In-Ga-O in the amorphous phase (In:Ga at. ratio 3:1), In atom (bonded to 6 O; 3.76 Å from the defect) at an O vacancy holding two H (charge +2; as one H on metal and a hydroxyl; the missing O was bonded to 3 In; nearest metals In at 1.8 Å, In at 2.2 Å, In at 2.3 Å, In at 3.7 Å and In at 3.7 Å)
functional: r²SCAN
remark: not checked against measurements; a learned potential made the glass; without the cell's charged background, about 0.2 eV higher per unit of positive charge; with the core hole its sign may differ
initial-state In 1s core-level shift (CLS) from the mean In binding energy in the defect-free film: 0.12 eV
change in the atom's initial-state In 1s binding energy on introducing the defect: 0.12 eV

amorphous mixed oxide of indium, gallium and zinc in the atomic proportions 4:1:1, In atom (bonded to 4 O; 3.10 Å from the defect) at an O vacancy (charge +2; the missing O was bonded to 3 In and 1 Ga; nearest metals In at 2.2 Å, Ga at 2.2 Å, In at 2.4 Å, In at 2.7 Å and Zn at 3.0 Å)
functional: r²SCAN
remark: not checked against measurements; a learned potential made the glass; includes a lasting rearrangement of the glass; without the cell's charged background, about 0.2 eV higher per unit of positive charge; with the core hole its sign may differ
initial-state In 1s core-level shift (CLS) from the mean In binding energy in the defect-free film: 0.48 eV
change in the atom's initial-state In 1s binding energy on introducing the defect: 0.03 eV

In-Ga-O in the amorphous phase (In:Ga at. ratio 1:1), In atom (bonded to 5 O and 1 H; to 6 O without the defect; 2.02 Å from the defect) at an O vacancy holding one H (charge -1; as H on metal; the missing O was bonded to 3 In and 1 Ga; nearest metals Ga at 1.7 Å, In at 1.8 Å, In at 2.5 Å, Ga at 3.6 Å and Ga at 3.7 Å)
functional: r²SCAN
remark: not checked against measurements; a learned potential made the glass; metals trap two of the electrons, and in HSE06 such forms are almost never as stable as charge +1; without the cell's charged background, about 0.2 eV higher per unit of positive charge; with the core hole its sign may differ
initial-state In 1s core-level shift (CLS) from the mean In binding energy in the defect-free film: -0.19 eV
change in the atom's initial-state In 1s binding energy on introducing the defect: 0.24 eV

amorphous mixed oxide of indium, gallium and zinc in the atomic proportions 5:1:3, In atom (bonded to 6 O; 3.93 Å from the defect) at an O vacancy (charge +2; the missing O was bonded to 4 In; nearest metals In at 2.2 Å, In at 2.4 Å, In at 2.4 Å, In at 2.4 Å and Zn at 3.6 Å)
functional: r²SCAN
remark: not checked against measurements; a learned potential made the glass; without the cell's charged background, about 0.2 eV higher per unit of positive charge; with the core hole its sign may differ
initial-state In 1s core-level shift (CLS) from the mean In binding energy in the defect-free film: -0.49 eV
change in the atom's initial-state In 1s binding energy on introducing the defect: 0.11 eV

In-Zn-O in the amorphous phase (In:Zn at. ratio 1:3), In atom (with a share of the trapped electrons; neighbours O at 2.11, 2.12, 2.16, 2.36 and 2.44 Å; nearest metal In at 2.79 Å; 4.25 Å from the defect) at interstitial H (charge -1; as a hydroxyl; nearest metals Zn at 2.4 Å, Zn at 2.5 Å, Zn at 2.6 Å, Zn at 2.6 Å and Zn at 2.7 Å)
functional: r²SCAN
remark: not checked against measurements; a learned potential made the glass; it may ionize in a larger cell; metals trap two of the electrons, and in HSE06 such forms are almost never as stable as charge +1; without the cell's charged background, about 0.2 eV higher per unit of positive charge; with the core hole its sign may differ
initial-state In 1s core-level shift (CLS) from the mean In binding energy in the defect-free film: 0.10 eV
change in the atom's initial-state In 1s binding energy on introducing the defect: 0.24 eV

amorphous InGaZnO4, In atom (bonded to 5 O; 3.04 Å from the defect) at interstitial H (charge +1; as a hydroxyl; nearest metals In at 2.5 Å, Ga at 2.6 Å, Ga at 2.7 Å, Zn at 2.7 Å and In at 3.0 Å)
functional: r²SCAN
remark: not checked against measurements; a learned potential made the glass; without the cell's charged background, about 0.2 eV higher per unit of positive charge; with the core hole its sign may differ
initial-state In 1s core-level shift (CLS) from the mean In binding energy in the defect-free film: 0.18 eV
change in the atom's initial-state In 1s binding energy on introducing the defect: 0.16 eV

amorphous In-Ga-Zn oxide (In:Ga:Zn = 2:1:3), In atom (bonded to 6 O; 3.44 Å from the defect) at interstitial H (charge -1; as a hydroxyl; nearest metals Zn at 2.4 Å, Zn at 2.6 Å, In at 2.7 Å, In at 2.7 Å and Zn at 2.8 Å)
functional: r²SCAN
remark: not checked against measurements; a learned potential made the glass; it may ionize in a larger cell; metals trap two of the electrons, and in HSE06 such forms are almost never as stable as charge +1; includes a lasting rearrangement of the glass; without the cell's charged background, about 0.2 eV higher per unit of positive charge; with the core hole its sign may differ
initial-state In 1s core-level shift (CLS) from the mean In binding energy in the defect-free film: -0.13 eV
change in the atom's initial-state In 1s binding energy on introducing the defect: -0.20 eV

amorphous In2O3, In atom (bonded to 6 O; 2.57 Å from the defect) at interstitial H (charge +1; as a hydroxyl; nearest metals In at 2.5 Å, In at 2.6 Å, In at 2.9 Å, In at 3.1 Å and In at 3.3 Å)
functional: r²SCAN
remark: not checked against measurements; a learned potential made the glass; the structure isn't a minimum in HSE06; without the cell's charged background, about 0.2 eV higher per unit of positive charge; with the core hole its sign may differ
initial-state In 1s core-level shift (CLS) from the mean In binding energy in the defect-free film: 0.02 eV
change in the atom's initial-state In 1s binding energy on introducing the defect: 0.22 eV

amorphous mixed oxide of indium, gallium and zinc in the atomic proportions 2:2:1, In atom (bonded to 5 O; 3.94 Å from the defect) at interstitial H (charge -1; as a hydroxyl; nearest metals Zn at 2.5 Å, In at 2.7 Å, Zn at 2.7 Å, In at 3.0 Å and Ga at 3.1 Å)
functional: r²SCAN
remark: not checked against measurements; a learned potential made the glass; metals trap two of the electrons, and in HSE06 such forms are almost never as stable as charge +1; without the cell's charged background, about 0.2 eV higher per unit of positive charge; with the core hole its sign may differ
initial-state In 1s core-level shift (CLS) from the mean In binding energy in the defect-free film: -0.36 eV
change in the atom's initial-state In 1s binding energy on introducing the defect: 0.03 eV

In-Zn-O in the amorphous phase (In:Zn at. ratio 5:1), In atom (bonded to 6 O; 3.76 Å from the defect) at interstitial H (charge +1; as a hydroxyl; nearest metals In at 2.4 Å, Zn at 2.5 Å, In at 2.6 Å, Zn at 2.9 Å and In at 3.2 Å)
functional: r²SCAN
remark: not checked against measurements; a learned potential made the glass; without the cell's charged background, about 0.2 eV higher per unit of positive charge; with the core hole its sign may differ
initial-state In 1s core-level shift (CLS) from the mean In binding energy in the defect-free film: -0.08 eV
change in the atom's initial-state In 1s binding energy on introducing the defect: 0.02 eV

amorphous mixed oxide of indium, gallium and zinc in the atomic proportions 2:1:2, In atom (with a share of the trapped electrons; neighbours O at 2.12, 2.17, 2.20 and 2.25 Å; nearest metal In at 2.87 Å; 2.12 Å from the defect) at an O vacancy holding one H (charge -1; as H on metal; the missing O was bonded to 3 In; nearest metals In at 2.1 Å, In at 2.1 Å, In at 2.2 Å, Ga at 3.3 Å and In at 3.3 Å)
functional: r²SCAN
remark: not checked against measurements; a learned potential made the glass; metals trap two of the electrons, and in HSE06 such forms are almost never as stable as charge +1; without the cell's charged background, about 0.2 eV higher per unit of positive charge; with the core hole its sign may differ
initial-state In 1s core-level shift (CLS) from the mean In binding energy in the defect-free film: 0.30 eV
change in the atom's initial-state In 1s binding energy on introducing the defect: 0.26 eV

amorphous mixed oxide of indium, gallium and zinc in the atomic proportions 1:4:1, In atom (bonded to 5 O; to 6 O without the defect; 3.17 Å from the defect) at interstitial H (charge -1; as a hydroxyl; nearest metals Ga at 2.6 Å, In at 2.7 Å, In at 2.8 Å, In at 2.9 Å and Zn at 2.9 Å)
functional: r²SCAN
remark: not checked against measurements; a learned potential made the glass; metals trap two of the electrons, and in HSE06 such forms are almost never as stable as charge +1; includes a lasting rearrangement of the glass; without the cell's charged background, about 0.2 eV higher per unit of positive charge; with the core hole its sign may differ
initial-state In 1s core-level shift (CLS) from the mean In binding energy in the defect-free film: -0.03 eV
change in the atom's initial-state In 1s binding energy on introducing the defect: 0.29 eV

amorphous In-Zn oxide (In:Zn = 2:1), In atom (bonded to 6 O; 3.30 Å from the defect) at interstitial H (charge -1; as a hydroxyl; nearest metals Zn at 2.3 Å, Zn at 2.5 Å, In at 2.7 Å, In at 2.9 Å and In at 2.9 Å)
functional: r²SCAN
remark: not checked against measurements; a learned potential made the glass; it may ionize in a larger cell; metals trap two of the electrons, and in HSE06 such forms are almost never as stable as charge +1; includes a lasting rearrangement of the glass; without the cell's charged background, about 0.2 eV higher per unit of positive charge; with the core hole its sign may differ
initial-state In 1s core-level shift (CLS) from the mean In binding energy in the defect-free film: 0.23 eV
change in the atom's initial-state In 1s binding energy on introducing the defect: 0.13 eV

amorphous mixed oxide of indium, gallium and zinc in the atomic proportions 3:1:1, In atom (bonded to 4 O and 1 H; to 5 O without the defect; 1.79 Å from the defect) at an O vacancy holding two H (charge 0; as two H on metals; the missing O was bonded to 2 In and 2 Zn; nearest metals Zn at 1.9 Å, In at 2.2 Å, Zn at 2.5 Å, In at 2.5 Å and Zn at 3.0 Å)
functional: r²SCAN
remark: not checked against measurements; a learned potential made the glass; with the core hole its sign may differ
initial-state In 1s core-level shift (CLS) from the mean In binding energy in the defect-free film: 0.44 eV
change in the atom's initial-state In 1s binding energy on introducing the defect: 0.47 eV

amorphous mixed oxide of indium, gallium and zinc in the atomic proportions 4:2:3, In atom (bonded to 5 O; 2.57 Å from the defect) at an O vacancy holding two H (charge +2; as one H on metal and a hydroxyl; the missing O was bonded to 3 In; nearest metals In at 2.0 Å, In at 2.2 Å, In at 2.2 Å, Ga at 3.0 Å and Zn at 3.1 Å)
functional: r²SCAN
remark: not checked against measurements; a learned potential made the glass; without the cell's charged background, about 0.2 eV higher per unit of positive charge; with the core hole its sign may differ
initial-state In 1s core-level shift (CLS) from the mean In binding energy in the defect-free film: 0.34 eV
change in the atom's initial-state In 1s binding energy on introducing the defect: 0.43 eV

amorphous In-Ga-Zn oxide (In:Ga:Zn = 2:3:1), In atom (neighbours O at 2.04, 2.16, 2.24, 2.28 and 2.39 Å; nearest metal Zn at 3.24 Å; 3.01 Å from the defect) at interstitial H (charge +1; as a hydroxyl; nearest metals Ga at 2.6 Å, In at 2.6 Å, Ga at 2.7 Å, In at 2.8 Å and In at 3.0 Å)
functional: r²SCAN
remark: not checked against measurements; a learned potential made the glass; without the cell's charged background, about 0.2 eV higher per unit of positive charge; with the core hole its sign may differ
initial-state In 1s core-level shift (CLS) from the mean In binding energy in the defect-free film: 0.76 eV
change in the atom's initial-state In 1s binding energy on introducing the defect: 0.35 eV

In-Ga-O in the amorphous phase (In:Ga at. ratio 2:1), In atom (bonded to 6 O; 2.62 Å from the defect) at an O vacancy holding two H (charge +2; as one H on metal and a hydroxyl; the missing O was bonded to 4 In; nearest metals In at 2.1 Å, In at 2.2 Å, In at 2.3 Å, In at 2.6 Å and In at 3.6 Å)
functional: r²SCAN
remark: not checked against measurements; a learned potential made the glass; without the cell's charged background, about 0.2 eV higher per unit of positive charge; with the core hole its sign may differ
initial-state In 1s core-level shift (CLS) from the mean In binding energy in the defect-free film: 0.47 eV
change in the atom's initial-state In 1s binding energy on introducing the defect: 0.49 eV

In-Ga-O in the amorphous phase (In:Ga at. ratio 1:2), In atom (bonded to 5 O; 2.18 Å from the defect) at an O vacancy (charge +2; the missing O was bonded to 4 In; nearest metals In at 2.0 Å, In at 2.2 Å, In at 2.5 Å, Ga at 3.2 Å and In at 3.5 Å)
functional: r²SCAN
remark: not checked against measurements; a learned potential made the glass; includes a lasting rearrangement of the glass; without the cell's charged background, about 0.2 eV higher per unit of positive charge; with the core hole its sign may differ
initial-state In 1s core-level shift (CLS) from the mean In binding energy in the defect-free film: 0.24 eV
change in the atom's initial-state In 1s binding energy on introducing the defect: -0.13 eV

amorphous mixed oxide of indium, gallium and zinc in the atomic proportions 2:1:1, In atom (bonded to 6 O; 3.89 Å from the defect) at an O vacancy (charge 0; the missing O was bonded to 2 In and 1 Ga; nearest metals Ga at 1.6 Å, In at 1.7 Å, In at 2.2 Å, Zn at 3.8 Å and In at 3.9 Å)
functional: r²SCAN
remark: not checked against measurements; a learned potential made the glass; with the core hole its sign may differ
initial-state In 1s core-level shift (CLS) from the mean In binding energy in the defect-free film: 0.26 eV
change in the atom's initial-state In 1s binding energy on introducing the defect: 0.06 eV

amorphous mixed oxide of indium, gallium and zinc in the atomic proportions 3:1:2, In atom (bonded to 5 O; 2.90 Å from the defect) at interstitial H (charge +1; as a hydroxyl; nearest metals Zn at 2.5 Å, Ga at 2.5 Å, In at 2.6 Å, In at 2.8 Å and In at 2.9 Å)
functional: r²SCAN
remark: not checked against measurements; a learned potential made the glass; without the cell's charged background, about 0.2 eV higher per unit of positive charge; with the core hole its sign may differ
initial-state In 1s core-level shift (CLS) from the mean In binding energy in the defect-free film: 0.21 eV
change in the atom's initial-state In 1s binding energy on introducing the defect: 0.26 eV

amorphous mixed oxide of indium, gallium and zinc in the atomic proportions 1:3:2, In atom (bonded to 5 O and 1 H; to 5 O without the defect; 1.82 Å from the defect) at an O vacancy holding one H (charge -1; as H on metal; the missing O was bonded to 1 In and 2 Ga; nearest metals Ga at 1.5 Å, Ga at 1.7 Å, In at 2.7 Å, Zn at 3.1 Å and In at 3.5 Å)
functional: r²SCAN
remark: not checked against measurements; a learned potential made the glass; metals trap two of the electrons, and in HSE06 such forms are almost never as stable as charge +1; without the cell's charged background, about 0.2 eV higher per unit of positive charge; with the core hole its sign may differ
initial-state In 1s core-level shift (CLS) from the mean In binding energy in the defect-free film: 0.03 eV
change in the atom's initial-state In 1s binding energy on introducing the defect: -0.27 eV

amorphous mixed oxide of indium, gallium and zinc in the atomic proportions 1:3:6, In atom (neighbours O at 2.03, 2.14, 2.34 and 2.59 Å; H at 1.73 Å; nearest metal Zn at 3.16 Å; 1.73 Å from the defect) at an O vacancy holding one H (charge -1; as H on metal; the missing O was bonded to 1 In and 2 Zn; nearest metals Zn at 1.8 Å, In at 2.1 Å, Zn at 2.8 Å, Zn at 2.8 Å and Zn at 3.0 Å)
functional: r²SCAN
remark: not checked against measurements; a learned potential made the glass; it may ionize in a larger cell; metals trap two of the electrons, and in HSE06 such forms are almost never as stable as charge +1; without the cell's charged background, about 0.2 eV higher per unit of positive charge; with the core hole its sign may differ
initial-state In 1s core-level shift (CLS) from the mean In binding energy in the defect-free film: 0.28 eV
change in the atom's initial-state In 1s binding energy on introducing the defect: 0.16 eV

amorphous mixed oxide of indium, gallium and zinc in the atomic proportions 10:1:1, In atom (bonded to 5 O; 2.86 Å from the defect) at interstitial H (charge -1; as a hydroxyl; nearest metals Zn at 2.3 Å, Ga at 2.4 Å, In at 2.6 Å, In at 2.6 Å and In at 2.9 Å)
functional: r²SCAN
remark: not checked against measurements; a learned potential made the glass; it may ionize in a larger cell; metals trap two of the electrons, and in HSE06 such forms are almost never as stable as charge +1; includes a lasting rearrangement of the glass; without the cell's charged background, about 0.2 eV higher per unit of positive charge; with the core hole its sign may differ
initial-state In 1s core-level shift (CLS) from the mean In binding energy in the defect-free film: -0.25 eV
change in the atom's initial-state In 1s binding energy on introducing the defect: 0.26 eV

amorphous mixed oxide of indium, gallium and zinc in the atomic proportions 5:1:6, In atom (bonded to 6 O; 3.47 Å from the defect) at an O vacancy (charge +2; the missing O was bonded to 2 In and 1 Zn; nearest metals Zn at 2.1 Å, In at 2.4 Å, In at 2.4 Å, Zn at 3.0 Å and In at 3.3 Å)
functional: r²SCAN
remark: not checked against measurements; a learned potential made the glass; includes a lasting rearrangement of the glass; without the cell's charged background, about 0.2 eV higher per unit of positive charge; with the core hole its sign may differ
initial-state In 1s core-level shift (CLS) from the mean In binding energy in the defect-free film: 0.04 eV
change in the atom's initial-state In 1s binding energy on introducing the defect: 0.17 eV

amorphous In-Ga-Zn oxide (In:Ga:Zn = 1:1:4), In atom (bonded to 5 O; to 6 O without the defect; 2.29 Å from the defect) at an O vacancy (charge 0; the missing O was bonded to 1 In and 3 Zn; nearest metals Zn at 1.5 Å, Zn at 1.7 Å, Zn at 1.8 Å, In at 2.3 Å and Zn at 3.3 Å)
functional: r²SCAN
remark: not checked against measurements; a learned potential made the glass; with the core hole its sign may differ
initial-state In 1s core-level shift (CLS) from the mean In binding energy in the defect-free film: 0.26 eV
change in the atom's initial-state In 1s binding energy on introducing the defect: 0.45 eV